compound, symmetry, case, method, remark, result
CaSn₂, "P3̄m1, no. 164", -, GGA-PBEsol, -, elastic constant C44 26.01 GPa; νH 0.314; longitudinal sound velocity vl (polycrystalline) 3.448 km/s; transverse wave speed cT in a polycrystalline solid 1.794 km/s; Debye temperature from elastic constants 193.8 K
CsAgF2, R-3m, -, LDA, -, theoretical lowest direct bandgap 3.640 eV
FeInAl2, I4/mmm, -, HSE, -, theoretical band gap Eg 0.00 eV
MoAl, "P4/nmm, no. 129", -, LDA, -, density of states within about 0.2 eV of the Fermi energy 0.501 states/eV per atom; Fermi-surface average of vF 4.488 10⁵ m/s
Sc2STeSe, P2/m, -, r²SCAN, -, hole effective mass (harmonic mean over directions) 0.382 m0
Sr₂HfS₄, "Pbam, no. 55", "ε_[010] = -0.5%, uniaxial", PET-OMAD-S (machine-learned potential), -, cell volume per atom 24.0 Å3/atom
YScGe2O7, C2, -2.4% biaxial strain in the (001) plane, GGA-PBEsol, -, energy relative to the unstrained structure 9.103 meV per atom; mean in-plane stress (negative in compression) -4.733 GPa
ordered Cs₀.₂₅K₀.₂₅Rb₀.₅MgBi, "I4mm, no. 107", -, r²SCAN, -, lowest zone-centre optic mode frequency (negative when imaginary) 50.22 cm⁻¹
InGa3As3N, Pm, +3.6% uniaxial strain along [001], r²SCAN+D3(BJ)-ATM, -, energy relative to the unstrained structure 10.41 meV per atom; uniaxial tensile stress (negative in compression) 4.520 GPa
Mn2PtB2, Cmmm, -, MACE-MPA-0 (machine-learned potential), doubtful: it relaxed to a cell whose proportions differ from the given one's by over 8%, bulk elastic modulus 192 GPa
InAl3P2Sb2, Cm, +2% biaxial strain in the (001) plane, HSE, -, cell volume per atom 26.4 Å3/atom
Pb₂Hg₂ZnS₅, "I4̄m2, no. 119", in the unit cell of Cd₂Hg₂ZnS₅, GGA-PBEsol, -, lowest zone-centre optic mode frequency (negative when imaginary) -71.64 cm⁻¹